Simulation summary

With r²SCAN+U, we obtain for InMoO4 (Cmmm, no. 65) a density of 6.31 g/cm³ and an energy above competing phases of 8 meV/atom.